First-principles data

compound & symmetry & case & functional & result \\
\hline
Hf$_2$Ta$_3$Al$_6$ & Cmmm, #65 & - & r2SCAN meta-GGA & formation energy -0.27 eV per atom \\
PtI$_2$Br & C2/c, #15 & - & r2SCAN meta-GGA & volume 33.3 Å³ per atom \\
LaW$_2$Si$_2$C & P4/mmm, #123 & - & r2SCAN meta-GGA & density of states within about 0.2 eV of the Fermi level 0.368 states/eV per atom \\
CrTi$_2$HfN$_4$ & R3m, #160 & at 8 GPa & OFR2 & net magnetic moment 0.26 μB per atom \\
SrMnIrAs$_2$ & F222, #22 & +1.6% uniaxial strain along [001] & DFT (PBEsol) & volume 19.3 Å³ per atom \\
Hf$_5$C$_4$O & R-3m, #166 & -2% uniaxial strain along [11-20] & PET-MAD-S 1.6 (machine-learned potential) & volume 12.3 Å³ per atom \\
Sc$_2$Pt$_9$Ga & P4/mmm, #123 & - & DFT (PBEsol) & density of states within about 0.4 eV of the Fermi level 0.579 states/eV per atom; shear modulus (Hill average) 98.19 GPa; Young's modulus (Hill average) 258.5 GPa; elastic constant C11 330.9 GPa; elastic constant C12 186.0 GPa; elastic constant C13 186.4 GPa \\
ScTi$_3$Bi$_2$P$_2$ & P3m1, #156 & - & HSE06 hybrid DFT & calculated band gap 0.00 eV \\